hydroxylated monoclinic HfO2(-111), with 2.3 terminal OH and 2.3 bridging OH per nm², butanethiol adsorbed, 1.31 nm² cell, gas at 10 Pa by transition-state theory on rev-vdW-DF2//r2SCAN+rVV10 (remark: not checked against measurements) => log10 of the equilibrium fractional coverage by the intact molecule, ignoring reactions (250 °C) -4.3
clean TiN(100), iodoethane adsorbed, 1.16 nm² supercell, gas pressure 10 Pa by transition-state theory on rev-vdW-DF2//r2SCAN+rVV10 (remark: not checked against measurements) => log10 of the equilibrium fractional coverage by the intact molecule, ignoring reactions (250 °C) -7.1
W(110) with a (2×1) overlayer of 0.5 ML O in threefold hollow sites, HfCl4 adsorbed on a full inhibitor layer of aniline (bound by aniline → C6H6N* + ½ H2; 3.5 per nm²), 1.70 nm² supercell, gas pressure 10 Pa by transition-state theory on r2SCAN+rVV10 (remark: not checked against measurements; with estimated vibrations) => log10 of the equilibrium fractional coverage by the intact molecule, ignoring reactions (250 °C) -9.1
bare Ru(0001), tricarbonyl(trimethylenemethane)ruthenium adsorbed on a full inhibitor layer of p-toluidine (bound by toluidine → C7H8N* + ½ H2; 1.9 per nm²), less one molecule per cell,, 1.57 nm² cell, gas at 10 Pa by transition-state theory on optB88-vdW//r2SCAN+rVV10 (remark: not checked against measurements; with estimated vibrations) => log10 of the equilibrium fractional coverage by the intact molecule, ignoring reactions (250 °C) 0.0
amorphous SiO$_2$ film surface with an areal OH density of 4.1/nm², dicarbonyl(cyclopentadienyl)cobalt adsorbed on a full inhibitor layer of acetic acid (bound by AcOH + OH* → C2H3O2* + H2O; 3.4 per nm²), less one molecule per cell,, 1.45 nm² supercell, gas pressure 10 Pa by transition-state theory on rev-vdW-DF2//r2SCAN+rVV10 (remark: not checked against measurements; one patch of a glass that a learned potential made; the slab has a lower form; with estimated vibrations) => log10 of the equilibrium fractional coverage by the intact molecule, ignoring reactions (250 °C) -8.1
bare Cu(111), tris(acetylacetonato)rhodium adsorbed, 1.48 nm² cell, gas at 10 Pa by transition-state theory on rev-vdW-DF2//r2SCAN+rVV10 (remark: this method missed its lab check on desorption; a lower, reacted state exists) => log10 of the equilibrium fractional coverage by the intact molecule, ignoring reactions (250 °C) -10.9
a-Si$_3$N$_4$ with 4.3 NH$_2$/nm² and 4.3 NH/nm², (cyclopentadienyl)tris(dimethylamido)hafnium adsorbed on a full inhibitor layer of octylphosphonic acid (bound by OctPO3H2 + NH2* → PC8H18O3* + NH3; 4.3 per nm²), less one molecule per cell,, 1.16 nm² supercell, gas pressure 10 Pa by transition-state theory on optB88-vdW//r2SCAN+rVV10 (remark: not checked against measurements; one patch of a glass that a learned potential made; the reference layer relaxed to a lower form; the slab has a lower form; with estimated vibrations) => log10 of the equilibrium fractional coverage by the intact molecule, ignoring reactions (250 °C) -6.8